- Na3Ba2SrBiSb2 in Amm2, no. 38: r2SCAN+rVV10 electric field gradient V_zz at Ba 9.85 ×10²¹ V/m², η_Q(Ba) 0.06, Ba quadrupolar coupling constant C_Q (absolute value) 56.2 MHz, highest-frequency Ba NQR line 28.1 MHz, electric field gradient V_zz at Sr 4.98 ×10²¹ V/m², η_Q(Sr) 0.01
- HfZrSe4 in C2/m, no. 12: r2SCAN+rVV10 electric field gradient V_zz at Hf -5.26 ×10²¹ V/m², η_Q(Hf) 0.10, Hf quadrupolar coupling constant C_Q (absolute value) 429 MHz, highest-frequency Hf NQR line 91.8 MHz, electric field gradient V_zz at Zr -1.99 ×10²¹ V/m², η_Q(Zr) 0.08
- YCoGa6 in P4/mmm, no. 123: r²SCAN electric field gradient V_zz at Y 6.58 ×10²¹ V/m², η_Q(Y) 0.00, electric field gradient V_zz at Co 1.05 ×10²¹ V/m², η_Q(Co) 0.00, Co quadrupolar coupling constant C_Q (absolute value) 10.7 MHz, highest-frequency Co NQR line 2.29 MHz
- C14H13N3O4S in P-1, no. 2: r2SCAN+rVV10 electric field gradient V_zz at S 4.97 ×10²¹ V/m², η_Q(S) 0.05, S quadrupolar coupling constant C_Q (absolute value) 8.34 MHz, highest-frequency S NQR line 4.17 MHz
- Sr6Ti3MoO14 in Pmm2, no. 25: r2SCAN+U electric field gradient V_zz at Mo -6.56 ×10²¹ V/m², η_Q(Mo) 0.40, Mo quadrupolar coupling constant C_Q (absolute value) 3.49 MHz, highest-frequency Mo NQR line 1.02 MHz
- HgH2P4O12 in P2_1/c, no. 14: r²SCAN electric field gradient V_zz at H 1.96 ×10²¹ V/m², η_Q(H) 0.08, H quadrupolar coupling constant C_Q (absolute value) 0.135 MHz, highest-frequency H NQR line 0.104 MHz
- Na6Pb3P4S16 in R3m, no. 160: r²SCAN electric field gradient V_zz at Na -0.73 ×10²¹ V/m², η_Q(Na) 0.49, Na quadrupolar coupling constant C_Q (absolute value) 1.83 MHz, highest-frequency Na NQR line 0.953 MHz, electric field gradient V_zz at Pb -10.9 ×10²¹ V/m², η_Q(Pb) 0.35
- C8H10MnN4O6 in P2_1/c, no. 14: r2SCAN+rVV10 electric field gradient V_zz at Mn 3.18 ×10²¹ V/m², η_Q(Mn) 0.58, Mn quadrupolar coupling constant C_Q (absolute value) 25.4 MHz, highest-frequency Mn NQR line 7.19 MHz
- Ce(AsO4)Cl in C2/m, no. 12: r²SCAN electric field gradient V_zz at Ce 2.62 ×10²¹ V/m², η_Q(Ce) 1, electric field gradient V_zz at As 5.17 ×10²¹ V/m², η_Q(As) 0.43, As quadrupolar coupling constant C_Q (absolute value) 38.9 MHz, highest-frequency As NQR line 20.0 MHz
- K7LiSi8 in Pa-3, no. 205: r²SCAN electric field gradient V_zz at Li -0.195 ×10²¹ V/m², η_Q(Li) 0.00, Li quadrupolar coupling constant C_Q (absolute value) 0.188 MHz, highest-frequency Li NQR line 0.094 MHz
- YPd4Au8 in I4/mmm: r²SCAN electric field gradient V_zz at Y 4.60 ×10²¹ V/m², η_Q(Y) 0.00, electric field gradient V_zz at Pd -5.45 ×10²¹ V/m², η_Q(Pd) 0.53, Pd quadrupolar coupling constant C_Q (absolute value) 86.9 MHz, highest-frequency Pd NQR line 24.9 MHz
- Nb3PSe3 in P6_3/m, no. 176: r²SCAN electric field gradient V_zz at Nb -2.90 ×10²¹ V/m², η_Q(Nb) 0.49, Nb quadrupolar coupling constant C_Q (absolute value) 22.4 MHz, highest-frequency Nb NQR line 3.66 MHz, electric field gradient V_zz at P -0.20 ×10²¹ V/m², η_Q(P) 0.00
- CoAl6Ge2 in P-62m, no. 189: r²SCAN electric field gradient V_zz at Co 1.23 ×10²¹ V/m², η_Q(Co) 0.00, Co quadrupolar coupling constant C_Q (absolute value) 12.5 MHz, highest-frequency Co NQR line 2.68 MHz, electric field gradient V_zz at Ge 3.38 ×10²¹ V/m², η_Q(Ge) 0.00
- Ca8NiPd2 in Cm, no. 8: r²SCAN electric field gradient V_zz at Ni 1.08 ×10²¹ V/m², η_Q(Ni) 0.72, Ni quadrupolar coupling constant C_Q (absolute value) 4.25 MHz, highest-frequency Ni NQR line 2.30 MHz, electric field gradient V_zz at Pd -7.49 ×10²¹ V/m², η_Q(Pd) 0.39
- SrAlON in Pca21: r²SCAN electric field gradient V_zz at N 1.40 ×10²¹ V/m², η_Q(N) 0.93, N quadrupolar coupling constant C_Q (absolute value) 0.690 MHz, highest-frequency N NQR line 0.678 MHz
- delafossite CuNbN2: r²SCAN electric field gradient V_zz at Cu -10.0 ×10²¹ V/m², η_Q(Cu) 0.00, Cu quadrupolar coupling constant C_Q (absolute value) 53.3 MHz, highest-frequency Cu NQR line 26.6 MHz, electric field gradient V_zz at Nb 4.26 ×10²¹ V/m², η_Q(Nb) 0.00
- SrAgIn4 in Cmcm: r²SCAN electric field gradient V_zz at Sr 2.53 ×10²¹ V/m², η_Q(Sr) 0.02, Sr quadrupolar coupling constant C_Q (absolute value) 18.6 MHz, highest-frequency Sr NQR line 3.11 MHz, electric field gradient V_zz at Ag 0.49 ×10²¹ V/m², η_Q(Ag) 0.29
- BaSc2Te4 in Pnma, no. 62: r2SCAN+rVV10 electric field gradient V_zz at Ba 2.74 ×10²¹ V/m², η_Q(Ba) 0.33, Ba quadrupolar coupling constant C_Q (absolute value) 15.6 MHz, highest-frequency Ba NQR line 7.95 MHz
- CaMg6In6 in Immm: r²SCAN electric field gradient V_zz at Ca -0.58 ×10²¹ V/m², η_Q(Ca) 0.94, Ca quadrupolar coupling constant C_Q (absolute value) 0.572 MHz, highest-frequency Ca NQR line 0.111 MHz
- AsTeSe in C2/m, no. 12: r2SCAN+rVV10 electric field gradient V_zz at Se 29.4 ×10²¹ V/m², η_Q(Se) 0.05
- Mg2Pd5InSi2 in P4/mbm: r²SCAN electric field gradient V_zz at Mg -0.84 ×10²¹ V/m², η_Q(Mg) 0.67, Mg quadrupolar coupling constant C_Q (absolute value) 4.03 MHz, highest-frequency Mg NQR line 1.13 MHz, electric field gradient V_zz at In -1.18 ×10²¹ V/m², η_Q(In) 0.00
- Ti2PdCu2Zn2 in R-3m, no. 166: r²SCAN electric field gradient V_zz at Ti -0.74 ×10²¹ V/m², η_Q(Ti) 0.04, Ti quadrupolar coupling constant C_Q (absolute value) 4.40 MHz, highest-frequency Ti NQR line 0.943 MHz, electric field gradient V_zz at Pd 0.69 ×10²¹ V/m², η_Q(Pd) 0.47
- C13H15NO6 in P-1, no. 2: r2SCAN+rVV10 electric field gradient V_zz at N 2.66 ×10²¹ V/m², η_Q(N) 0.38, N quadrupolar coupling constant C_Q (absolute value) 1.32 MHz, highest-frequency N NQR line 1.11 MHz
- Au4ZnGa in Cmc2_1, no. 36: r²SCAN electric field gradient V_zz at Zn -2.35 ×10²¹ V/m², η_Q(Zn) 0.62, Zn quadrupolar coupling constant C_Q (absolute value) 6.93 MHz, highest-frequency Zn NQR line 1.95 MHz, electric field gradient V_zz at Ga 7.18 ×10²¹ V/m², η_Q(Ga) 0.93